{"compound": "Pt2ZnIn2", "space_group": "P-3m1", "method": "DFT (r2SCAN)", "unscreened free-electron (Drude) plasma energy [eV]": 6.38, "smallest principal value of unscreened ħω_p [eV]": 5.70, "lowest-energy plasmon [eV]": 12.62, "αs (opaque sample) [%]": 39, "visible light transmission (VLT) through a 10 nm film [%]": 30, "spectral extent of optical hyperbolicity [eV]": 0.00}
{"compound": "CaCuSn2", "space_group": "Cmcm", "method": "DFT (r2SCAN)", "unscreened free-electron (Drude) plasma energy [eV]": 4.92, "smallest principal value of unscreened ħω_p [eV]": 2.40, "lowest-energy plasmon [eV]": 12.56, "αs (opaque sample) [%]": 44, "visible light transmission (VLT) through a 10 nm film [%]": 25, "spectral extent of optical hyperbolicity [eV]": 0.00}
{"compound": "KCuSe3", "space_group": "C2/c", "method": "r2SCAN+rVV10", "unscreened free-electron (Drude) plasma energy [eV]": 2.91, "smallest principal value of unscreened ħω_p [eV]": 1.39, "lowest-energy plasmon [eV]": 13.92, "αs (opaque sample) [%]": 62, "visible light transmission (VLT) through a 10 nm film [%]": 57, "spectral extent of optical hyperbolicity [eV]": 0.00}
{"compound": "ordered CaAg2In0.5Al1.5", "space_group": "P-4m2", "method": "DFT (r2SCAN)", "unscreened free-electron (Drude) plasma energy [eV]": 5.67, "smallest principal value of unscreened ħω_p [eV]": 4.21, "lowest-energy plasmon [eV]": 10.92, "quasi-static Q_LSPR (−ε1/ε2) at 633 nm": 0.97, "αs (opaque sample) [%]": 26, "visible light transmission (VLT) through a 10 nm film [%]": 34}
{"compound": "Zr3RuGa3", "space_group": "C2/m", "method": "DFT (r2SCAN)", "unscreened free-electron (Drude) plasma energy [eV]": 2.61, "smallest principal value of unscreened ħω_p [eV]": 2.09, "lowest-energy plasmon [eV]": 16.60, "αs (opaque sample) [%]": 45, "visible light transmission (VLT) through a 10 nm film [%]": 27, "spectral extent of optical hyperbolicity [eV]": 0.00}
{"compound": "LuAu2", "space_group": "I4/mmm", "method": "DFT (r2SCAN)", "unscreened free-electron (Drude) plasma energy [eV]": 5.22, "lowest-energy plasmon [eV]": 11.25, "αs (opaque sample) [%]": 47, "visible light transmission (VLT) through a 10 nm film [%]": 22, "spectral extent of optical hyperbolicity [eV]": 0.00, "absorptive part ε2 of the interband dielectric function averaged from 800 to 2500 nm": 10}
{"compound": "LaNi2Al10", "space_group": "Cmcm", "method": "DFT (r2SCAN)", "unscreened free-electron (Drude) plasma energy [eV]": 4.00, "smallest principal value of unscreened ħω_p [eV]": 3.49, "lowest-energy plasmon [eV]": 15.44, "quasi-static Q_LSPR (−ε1/ε2) at 633 nm": 0.38, "αs (opaque sample) [%]": 29, "visible light transmission (VLT) through a 10 nm film [%]": 15}
{"compound": "Sc2PdSi3", "space_group": "Fmmm", "method": "DFT (r2SCAN)", "unscreened free-electron (Drude) plasma energy [eV]": 3.31, "smallest principal value of unscreened ħω_p [eV]": 3.20, "lowest-energy plasmon [eV]": 15.69, "αs (opaque sample) [%]": 49, "visible light transmission (VLT) through a 10 nm film [%]": 22, "spectral extent of optical hyperbolicity [eV]": 0.00}
{"compound": "Ti", "space_group": "P6_3/mmc", "method": "DFT (r2SCAN)", "unscreened free-electron (Drude) plasma energy [eV]": 3.91, "smallest principal value of unscreened ħω_p [eV]": 3.84, "lowest-energy plasmon [eV]": 6.56, "quasi-static Q_LSPR (−ε1/ε2) at 633 nm": 0.00, "αs (opaque sample) [%]": 40, "visible light transmission (VLT) through a 10 nm film [%]": 21}
{"compound": "InSn", "space_group": "Cmmm", "method": "DFT (r2SCAN)", "unscreened free-electron (Drude) plasma energy [eV]": 10.13, "smallest principal value of unscreened ħω_p [eV]": 9.78, "lowest-energy plasmon [eV]": 12.11, "quasi-static Q_LSPR (−ε1/ε2) at 633 nm": 1.2, "αs (opaque sample) [%]": 14, "visible light transmission (VLT) through a 10 nm film [%]": 10}
{"compound": "Au4Zn4Sn", "space_group": "I4/m", "method": "DFT (r2SCAN)", "unscreened free-electron (Drude) plasma energy [eV]": 7.20, "smallest principal value of unscreened ħω_p [eV]": 7.13, "lowest-energy plasmon [eV]": 11.17, "quasi-static Q_LSPR (−ε1/ε2) at 633 nm": 1.4, "αs (opaque sample) [%]": 18, "visible light transmission (VLT) through a 10 nm film [%]": 18}
{"compound": "La2AgBi", "space_group": "P4/mmm", "method": "r2SCAN+rVV10", "unscreened free-electron (Drude) plasma energy [eV]": 3.34, "smallest principal value of unscreened ħω_p [eV]": 3.19, "lowest-energy plasmon [eV]": 11.93, "αs (opaque sample) [%]": 49, "visible light transmission (VLT) through a 10 nm film [%]": 34, "spectral extent of optical hyperbolicity [eV]": 0.00}
{"compound": "Ti4IrN2", "space_group": "Cmcm", "method": "DFT (r2SCAN)", "unscreened free-electron (Drude) plasma energy [eV]": 3.29, "smallest principal value of unscreened ħω_p [eV]": 2.33, "lowest-energy plasmon [eV]": 11.78, "αs (opaque sample) [%]": 44, "visible light transmission (VLT) through a 10 nm film [%]": 21, "spectral extent of optical hyperbolicity [eV]": 0.00}
{"compound": "CaLaCu4", "space_group": "Immm", "method": "DFT (r2SCAN)", "unscreened free-electron (Drude) plasma energy [eV]": 4.44, "smallest principal value of unscreened ħω_p [eV]": 3.59, "lowest-energy plasmon [eV]": 7.43, "quasi-static Q_LSPR (−ε1/ε2) at 633 nm": 0.92, "αs (opaque sample) [%]": 35, "visible light transmission (VLT) through a 10 nm film [%]": 41}
{"compound": "MoMn4Ir", "space_group": "F-43m", "method": "DFT (r2SCAN)", "unscreened free-electron (Drude) plasma energy [eV]": 2.84, "lowest-energy plasmon [eV]": 10.87, "quasi-static Q_LSPR (−ε1/ε2) at 633 nm": 0.02, "αs (opaque sample) [%]": 36, "visible light transmission (VLT) through a 10 nm film [%]": 12, "absorptive part ε2 of the interband dielectric function averaged from 800 to 2500 nm": 56}
{"compound": "TiAuGaAl", "space_group": "Pmmm", "method": "DFT (r2SCAN)", "unscreened free-electron (Drude) plasma energy [eV]": 4.83, "smallest principal value of unscreened ħω_p [eV]": 4.68, "lowest-energy plasmon [eV]": 16.14, "αs (opaque sample) [%]": 47, "visible light transmission (VLT) through a 10 nm film [%]": 27, "spectral extent of optical hyperbolicity [eV]": 0.00}
{"compound": "CaLa2Pd4Sb3", "space_group": "P-4m2", "method": "DFT (r2SCAN)", "unscreened free-electron (Drude) plasma energy [eV]": 2.57, "smallest principal value of unscreened ħω_p [eV]": 2.24, "lowest-energy plasmon [eV]": 12.59, "αs (opaque sample) [%]": 52, "visible light transmission (VLT) through a 10 nm film [%]": 29, "spectral extent of optical hyperbolicity [eV]": 0.00}
{"compound": "LaCu2Au", "space_group": "Cmcm", "method": "DFT (r2SCAN)", "unscreened free-electron (Drude) plasma energy [eV]": 4.26, "smallest principal value of unscreened ħω_p [eV]": 3.38, "lowest-energy plasmon [eV]": 11.88, "quasi-static Q_LSPR (−ε1/ε2) at 633 nm": 0.42, "αs (opaque sample) [%]": 37, "visible light transmission (VLT) through a 10 nm film [%]": 33}
{"compound": "ScHf4Zr4", "space_group": "I4/mmm", "method": "DFT (r2SCAN)", "unscreened free-electron (Drude) plasma energy [eV]": 3.99, "smallest principal value of unscreened ħω_p [eV]": 3.84, "lowest-energy plasmon [eV]": 8.07, "quasi-static Q_LSPR (−ε1/ε2) at 633 nm": 0.34, "αs (opaque sample) [%]": 38, "visible light transmission (VLT) through a 10 nm film [%]": 29}
{"compound": "La3RuN", "space_group": "Pnma", "method": "DFT (r2SCAN)", "unscreened free-electron (Drude) plasma energy [eV]": 2.37, "smallest principal value of unscreened ħω_p [eV]": 1.88, "lowest-energy plasmon [eV]": 11.17, "αs (opaque sample) [%]": 49, "visible light transmission (VLT) through a 10 nm film [%]": 27, "spectral extent of optical hyperbolicity [eV]": 0.00}
{"compound": "Pd6Zn2Si", "space_group": "P-62m", "method": "DFT (r2SCAN)", "unscreened free-electron (Drude) plasma energy [eV]": 5.77, "smallest principal value of unscreened ħω_p [eV]": 5.58, "quasi-static Q_LSPR (−ε1/ε2) at 633 nm": 0.63, "αs (opaque sample) [%]": 33, "visible light transmission (VLT) through a 10 nm film [%]": 32, "spectral extent of optical hyperbolicity [eV]": 0.00}
{"compound": "Ti3Zn2Ga4", "space_group": "C2/m", "method": "DFT (r2SCAN)", "unscreened free-electron (Drude) plasma energy [eV]": 3.07, "smallest principal value of unscreened ħω_p [eV]": 1.85, "lowest-energy plasmon [eV]": 15.47, "αs (opaque sample) [%]": 49, "visible light transmission (VLT) through a 10 nm film [%]": 30, "spectral extent of optical hyperbolicity [eV]": 0.00}
{"compound": "LuCoGe2", "space_group": "Cmcm", "method": "DFT (r2SCAN)", "unscreened free-electron (Drude) plasma energy [eV]": 4.85, "smallest principal value of unscreened ħω_p [eV]": 2.80, "lowest-energy plasmon [eV]": 17.21, "αs (opaque sample) [%]": 47, "visible light transmission (VLT) through a 10 nm film [%]": 37, "spectral extent of optical hyperbolicity [eV]": 0.00}
{"compound": "CaZn4Al2", "space_group": "I4/mmm", "method": "DFT (r2SCAN)", "unscreened free-electron (Drude) plasma energy [eV]": 6.69, "smallest principal value of unscreened ħω_p [eV]": 6.60, "lowest-energy plasmon [eV]": 13.43, "quasi-static Q_LSPR (−ε1/ε2) at 633 nm": 0.71, "αs (opaque sample) [%]": 23, "visible light transmission (VLT) through a 10 nm film [%]": 14}
{"compound": "CoAu3Al6", "space_group": "P3m1", "method": "DFT (r2SCAN)", "unscreened free-electron (Drude) plasma energy [eV]": 4.71, "smallest principal value of unscreened ħω_p [eV]": 2.89, "lowest-energy plasmon [eV]": 16.88, "αs (opaque sample) [%]": 44, "visible light transmission (VLT) through a 10 nm film [%]": 18, "spectral extent of optical hyperbolicity [eV]": 0.08}
{"compound": "Ca2Zn6Ga", "space_group": "P-3m1", "method": "DFT (r2SCAN)", "unscreened free-electron (Drude) plasma energy [eV]": 5.29, "smallest principal value of unscreened ħω_p [eV]": 5.15, "lowest-energy plasmon [eV]": 12.38, "quasi-static Q_LSPR (−ε1/ε2) at 633 nm": 1.2, "αs (opaque sample) [%]": 25, "visible light transmission (VLT) through a 10 nm film [%]": 25}
{"compound": "Ti3Ga4", "space_group": "I4/mmm", "method": "DFT (r2SCAN)", "unscreened free-electron (Drude) plasma energy [eV]": 3.58, "smallest principal value of unscreened ħω_p [eV]": 3.01, "lowest-energy plasmon [eV]": 16.28, "αs (opaque sample) [%]": 48, "visible light transmission (VLT) through a 10 nm film [%]": 23, "spectral extent of optical hyperbolicity [eV]": 0.00}
{"compound": "Ni2PdPt3", "space_group": "P4/mmm", "method": "DFT (r2SCAN)", "unscreened free-electron (Drude) plasma energy [eV]": 6.77, "smallest principal value of unscreened ħω_p [eV]": 5.89, "lowest-energy plasmon [eV]": 22.62, "quasi-static Q_LSPR (−ε1/ε2) at 633 nm": 0.81, "αs (opaque sample) [%]": 25, "visible light transmission (VLT) through a 10 nm film [%]": 20}
{"compound": "Ag2AuZn", "space_group": "P4/mmm", "method": "DFT (r2SCAN)", "unscreened free-electron (Drude) plasma energy [eV]": 8.51, "quasi-static Q_LSPR (−ε1/ε2) at 633 nm": 2.5, "αs (opaque sample) [%]": 17, "visible light transmission (VLT) through a 10 nm film [%]": 40, "spectral extent of optical hyperbolicity [eV]": 0.00, "absorptive part ε2 of the interband dielectric function averaged from 800 to 2500 nm": 20}
{"compound": "Pd4Pt2Sn", "space_group": "C2/m", "method": "DFT (r2SCAN)", "unscreened free-electron (Drude) plasma energy [eV]": 3.95, "smallest principal value of unscreened ħω_p [eV]": 3.64, "lowest-energy plasmon [eV]": 20.98, "quasi-static Q_LSPR (−ε1/ε2) at 633 nm": 0.60, "αs (opaque sample) [%]": 30, "visible light transmission (VLT) through a 10 nm film [%]": 23}
{"compound": "Sr2RhGa", "space_group": "R3m", "method": "r2SCAN+rVV10", "unscreened free-electron (Drude) plasma energy [eV]": 3.81, "smallest principal value of unscreened ħω_p [eV]": 3.04, "lowest-energy plasmon [eV]": 5.28, "quasi-static Q_LSPR (−ε1/ε2) at 633 nm": 0.35, "αs (opaque sample) [%]": 42, "visible light transmission (VLT) through a 10 nm film [%]": 42}
{"compound": "SrRh6Se8", "space_group": "R-3", "method": "DFT (r2SCAN)", "unscreened free-electron (Drude) plasma energy [eV]": 1.51, "smallest principal value of unscreened ħω_p [eV]": 1.21, "lowest-energy plasmon [eV]": 19.11, "αs (opaque sample) [%]": 52, "visible light transmission (VLT) through a 10 nm film [%]": 28, "spectral extent of optical hyperbolicity [eV]": 0.00}